Computed values

MACE-MPA-0 (machine-learned potential) predicts that In2CO (R-3m) has a lowest zone-center optical phonon frequency (negative if imaginary) of 36.34 1/cm.